First-principles data

Pb5Sn2Te7 (Immm) was studied in SOGGA (remark: doubtful), where its average electron effective mass equals 0.12 mₑ. Na5HCl4 (I4/mmm) was studied in PBEsol, where its average electron effective mass equals 0.41 mₑ.